Calculated properties

Within DFT-r2SCAN, SrMg2Ir (space group Cmcm) is found to have a field gradient Vzz (Ir) of 7.02 ×10²¹ V/m², a field gradient's asymmetry (Ir) of 0.89, a quadrupole coupling size (Ir) of 138 MHz and a highest NQR line (Ir) of 77.9 MHz.